| Compound | Functional | Remark | Enthalpy of dissociation at 298 K [kJ mol⁻¹] | G(products) − G(reactants) at 298 K and 1 bar [kJ mol⁻¹] | G(products) − G(reactants) at 500 K and 1 bar [kJ mol⁻¹] | G(products) − G(reactants) at 700 K and 1 bar [kJ mol⁻¹] |
|---|---|---|---|---|---|---|
| gas-phase reaction [IrCl(CO)2]2 → 2 IrCl(CO)2 | ωB97M-V//PBE0-D3(BJ) | not checked against measurements | 246.4 | 188 | 146 | 105 |